Calculated properties

When cubic Cs$_2$ScTlCl$_6$ (Fm$\bar{3}$m) (ε$_{biax}$ = +0.8% in the (001) plane) is calculated with DFT (PBEsol), the theoretical density is 3.651 g/cm³, the average nearest-neighbor distance is 2.807 Å, the d$_{min}$(Sc–first shell) is 2.465 Å, the d$_{max}$ from Sc to its first coordination shell is 2.479 Å and the relative change in the (001) interplanar spacing is -0.243 %.
When a freestanding sheet of Bi$_2$Sb$_4$Se$_6$Te$_3$ is calculated with RPBE, the theoretical minimum direct energy gap is 1.045 eV.
We ran DFT-LDA on alpha-GaPO4 (P3121) (remark: doubtful) and found that its m$_h$* (harmonic average over directions) is 6.872 m₀.
When FeCoB (Fmmm) is calculated with MACE-MPA-0 (machine-learned potential), the atomic volume is 8.9 Å^3/atom.